{"formula": "freestanding (100)-oriented ZrO₂ thin film 6 cation layers thick, cut from the ferroelectric orthorhombic Pca2_1 phase", "case": "c-axis polarization, 1 HCl added to each side of the slab, in-plane cell area 26 Å²", "xc": "one-shot HSE06 on r2SCAN+rVV10 orbitals and geometries", "remark": "not checked against measurements; sensitive to the arrangement of H; the k-mesh can miss a band edge", "E_vac − E_CBM(bulk) averaged over both faces [eV]": 3.58}
{"formula": "freestanding (101)-oriented HfO₂ thin film 8 cation layers thick, cut from the ferroelectric orthorhombic Pca2_1 phase", "case": "c-axis polarization, per 36 Å² cell: 1 extra F⁻ on the positive side, 1 F in place of O on the negative side", "xc": "one-shot HSE06 on r2SCAN+rVV10 orbitals and geometries", "remark": "not checked against measurements; the k-mesh can miss a band edge", "bulk-referenced electron affinity (positive polarization face) [eV]": 1.68, "bulk-referenced electron affinity (negative polarization face) [eV]": 2.29}
{"formula": "a free-standing (011) film of 8 cation layers cut from monoclinic (P21/c) Hf0.5Zr0.5O2", "case": "Hf and Zr in alternate planes, at -3% biaxial strain, bare", "xc": "HSE06 on r2SCAN+rVV10 geometries", "remark": "not checked against measurements; the k-mesh can miss a band edge", "electron affinity Eea of the termination with the higher vacuum energy, using the bulk conduction band edge [eV]": 2.71, "electron affinity E_vac − EC (bulk EC, lower of the two faces' vacuum levels) [eV]": 2.61}